Calculations on a neutral S monovacancy (VS) in scandium thiophosphate (space group #2) with r2SCAN+rVV10 with the RPA's correction yield a RPA-corrected vacancy formation energy of the most electronegative element of 1.55 eV.